AlN–GaN alloy (4% GaN) doped with Mg to 10^16 cm⁻³ and grown at 1250 °C at anion share 1 | VASP (PBEsol) | acceptor level: 0.251 eV
WS2 with 5% MoS2, doped with 10^20.6 cm⁻³ Nb, grown at 900 °C with anion share 1 | VASP (PBEsol with hybrid band edges) (remark: in holes, at the solubility limit) | log10 of the doping limit per cm³: 19.74
zb-Al3GaN4 layer (thickness d = 10 µm, doping N = 2 × 10¹⁵ cm⁻³) | PBE electron-phonon scattering with PBE bands corrected to HSE06, in an energy-diffusion equation | electrons' drift velocity at breakdown: 1.01 10⁷ cm/s
1.7 µm of Ga4AsP3, doped to 1e15 cm⁻³ | PBEsol | energy above the binaries: 6.5 meV per atom
YPdAl2 (Cmcm), (010) surface | RPBE (remark: on (010), nearest to Al) | barrier to splitting adsorbed N2 in RPBE: 0.44 eV | energy of N2's fragments side by side in RPBE: -1.96 eV
tetragonal SrCu2Si2 (103) surface (I4/mmm) | r2SCAN | surface energy: 1.00 J/m2
hexagonal Li2AlON (P63mc) | r2SCAN | volume: 9.4 Å³/atom
monoclinic Rh2SnGe (P21/c) | r2SCAN | density: 9.77 g/cm³ | energy above competing phases: -29 meV/atom | cohesive energy: 5.06 eV/atom | states at Fermi level: 0.36 per eV per atom